Computed values

Formula	Case	Theory	Remark	Result
w-AlN(0001) parallel-plate capacitor (NbN(110) plates, shorted, V = 0)	8-cation-layer monodomain film, abrupt interfaces, NaCl-type NbN strained to match	PBEsol with a finer k-mesh on r2SCAN+rVV10 geometries	the same calculation in r2SCAN+rVV10 missed its lab check; includes any change in the interface's bonding	change in electron Schottky barrier height on polarization reversal (P away from minus toward the electrode) 0.65 eV
short-circuited WN(0001)/HfO2(001)/WN(0001) capacitor with a polar Pca2_1 film and W-terminated electrodes	tFE = 8 cation layers, WN (NiAs type) strained to the FE, abrupt interfaces, single domain, P referenced to Fm-3m fluorite	LDA on r2SCAN+rVV10 geometries	the same calculation in r2SCAN+rVV10 missed its lab check; the electrode is strained by up to 6.7%; includes any change in the interface's bonding	change in electron Schottky barrier height on polarization reversal (P away from minus toward the electrode) -0.39 eV
a shorted capacitor of polar (Pca21) Hf0.5Zr0.5O2 (001) between Mo(110) electrodes	8 cation planes thick, ordered alloy, bcc Mo strained to fit the film, abrupt single-domain model, polarization counted from cubic fluorite, with 1/2 F added for each outermost cation at its top interface, at the bottom electrode	TASK on r2SCAN+rVV10 geometries	the same calculation in r2SCAN+rVV10 missed its lab check; includes any change in the interface's bonding	change in electron Schottky barrier height on polarization reversal (P away from minus toward the electrode) 0.16 eV
Ir(001)/P4mm-BaTiO3(001)/Ir(001) junction in short circuit	16 cation planes thick, ending in TiO2 below and BaO above, fcc Ir strained to fit the film, abrupt single-domain model, at the bottom electrode	RPBE on r2SCAN+rVV10 geometries	the same calculation in r2SCAN+rVV10 missed its lab check; carriers spilled into the film in r2SCAN+rVV10, so barriers and fields reflect a pinned band edge, not the interface; includes any change in the interface's bonding	change in electron Schottky barrier height on polarization reversal (P away from minus toward the electrode) 0.58 eV
zero-bias MIM junction of FE Hf0.5Zr0.5O2(111) (Pca2_1) with Ru(0001) on both sides	6 cation planes thick, ordered alloy, hcp Ru strained to fit the film, abrupt single-domain model, polarization counted from cubic fluorite, with Al in place of all the outermost cations and 1/2 O removed for each outermost cation at its top interface, at the top electrode	PBEsol on r2SCAN+rVV10 geometries	the same calculation in r2SCAN+rVV10 missed its lab check; includes any change in the interface's bonding	change in electron Schottky barrier height on polarization reversal (P away from minus toward the electrode) 0.11 eV
(0001)-oriented wurtzite Al0.67Sc0.33N between short-circuited carbon-terminated TiC(111) electrodes	thickness: 8 cation planes, alloy ordering: zigzag chains of the minority cation, electrodes: B1 TiC strained to the film, domain state: single	PBEsol with a finer k-mesh on r2SCAN+rVV10 geometries	the same calculation in r2SCAN+rVV10 missed its lab check; the electrode is strained by up to 7.1%; an electrode reconstructed; an interface reacted; a band edge is near the Fermi level in r2SCAN+rVV10, so carriers may spill into the film; includes any change in the interface's bonding	change in electron Schottky barrier height on polarization reversal (P away from minus toward the electrode) 1.32 eV
Pt(111)/w-AlN(0001)/Pt(111) capacitor in short circuit	film thickness 6 cation planes, face-centered cubic platinum strained in-plane to match the film, atomically sharp interfaces, single-domain state	PBEsol on r2SCAN+rVV10 geometries	the same calculation in r2SCAN+rVV10 missed its lab check; the film is so thin that its interfaces distort its middle; an electrode reconstructed; includes any change in the interface's bonding	change in electron Schottky barrier height on polarization reversal (P away from minus toward the electrode) -0.01 eV
tetragonal (P4mm) PbTiO3(001) sandwiched between SrO-terminated SrRuO3(001) electrodes under short-circuit conditions	abrupt interfaces, cubic perovskite SrRuO3 strained to match a single-domain, TiO2-terminated film of 17 cation planes, biaxial film strain -3%	r2SCAN+rVV10	this method missed its lab check; sensitive to spin; carriers spilled into the film in r2SCAN+rVV10, so barriers and fields reflect a pinned band edge, not the interface; includes any change in the interface's bonding	change in electron Schottky barrier height on polarization reversal (P away from minus toward the electrode) 2.83 eV; thick-film-scaled ΔΦB for electrons (P away from electrode − P toward electrode) 3.76 eV; eff. screening length 0.141 angstrom
Pt(001)/P4mm-PbTiO3(001)/Pt(001) junction in short circuit	17 cation planes thick, ending in PbO, fcc Pt strained to fit the film, abrupt single-domain model, with Sr in place of all the outermost cations at its top interface, at the bottom electrode	PBEsol on r2SCAN+rVV10 geometries	the same calculation in r2SCAN+rVV10 missed its lab check; carriers spilled into the film in r2SCAN+rVV10, so barriers and fields reflect a pinned band edge, not the interface; includes any change in the interface's bonding	change in electron Schottky barrier height on polarization reversal (P away from minus toward the electrode) 0.23 eV
short-circuited TiN(111)/Hf0.5Zr0.5O2(001)/TiN(111) capacitor with a polar Pca2_1 film and Ti-terminated electrodes	8 cation planes thick, ordered alloy, at -2% biaxial strain, rock-salt TiN strained to fit the film, abrupt single-domain model, polarization counted from cubic fluorite	r2SCAN+rVV10	this method missed its lab check; includes any change in the interface's bonding	change in electron Schottky barrier height on polarization reversal (P away from minus toward the electrode) 0.43 eV; thick-film-scaled ΔΦB for electrons (P away from electrode − P toward electrode) 0.47 eV; eff. screening length 0.034 angstrom
MFM capacitor at 0 V (ferroelectric: Pca21 Hf0.5Zr0.5O2 (111), both electrodes: Ag (111))	6 cation layers thick, ordered alloy, fcc Ag strained to match the film, abrupt interfaces, single domain, polarization relative to cubic fluorite	PBEsol on r2SCAN+rVV10 geometries	the same calculation in r2SCAN+rVV10 missed its lab check; the electrode is strained by up to 6.6%; an electrode reconstructed; includes any change in the interface's bonding	change in electron Schottky barrier height on polarization reversal (P away from minus toward the electrode) 0.65 eV
Pt(001)/P4mm-PbZr0.5Ti0.5O3(001)/Pt(001) junction in short circuit	17 cation planes thick, ending in PbO, ordered alloy, fcc Pt strained to fit the film, abrupt single-domain model	r2SCAN+rVV10	this method missed its lab check; includes any change in the interface's bonding	change in electron Schottky barrier height on polarization reversal (P away from minus toward the electrode) 0.47 eV; thick-film-scaled ΔΦB for electrons (P away from electrode − P toward electrode) 0.49 eV; eff. screening length 0.025 angstrom
wurtzite AlN(0001) capacitor with Re(0001) electrodes under short-circuit boundary conditions	8 cation planes thick, hcp Re strained to fit the film, abrupt single-domain model	PBEsol on r2SCAN+rVV10 geometries	the same calculation in r2SCAN+rVV10 missed its lab check; includes any change in the interface's bonding	change in electron Schottky barrier height on polarization reversal (P away from minus toward the electrode) -0.26 eV
wurtzite Al0.67Sc0.33N(0001) capacitor with Ru(0001) electrodes under short-circuit boundary conditions	single-domain film 6 cation planes thick, atomically sharp interfaces, less abundant cation ordered in zigzag chains, hexagonal close-packed ruthenium strained to match the film	r2SCAN+rVV10	this method missed its lab check; the film is so thin that its interfaces distort its middle; includes any change in the interface's bonding	change in electron Schottky barrier height on polarization reversal (P away from minus toward the electrode) -0.50 eV; thick-film-scaled ΔΦB for electrons (P away from electrode − P toward electrode) -0.48 eV; eff. screening length -0.020 angstrom
(0001)-oriented wurtzite Al0.67Sc0.33N between short-circuited titanium-terminated TiN(111) electrodes	8 cation planes thick, ordered alloy with zigzag chains of the rarer cation, at +2% biaxial strain, rock-salt TiN strained to fit the film, abrupt single-domain model	PBEsol with a finer k-mesh on r2SCAN+rVV10 geometries	the same calculation in r2SCAN+rVV10 missed its lab check; a band edge may be pinned at the Fermi level; includes any change in the interface's bonding	change in electron Schottky barrier height on polarization reversal (P away from minus toward the electrode) -0.93 eV
zero-bias MIM junction of FE Hf0.5Zr0.5O2(001) (Pca2_1) with Pt(110) on both sides	8 cation layers thick, ordered alloy, fcc Pt strained to match the film, abrupt interfaces, single domain, polarization relative to cubic fluorite	PBEsol on r2SCAN+rVV10 geometries	the same calculation in r2SCAN+rVV10 missed its lab check; the electrode is strained by up to 5.7%; an electrode reconstructed; includes any change in the interface's bonding	change in electron Schottky barrier height on polarization reversal (P away from minus toward the electrode) -0.46 eV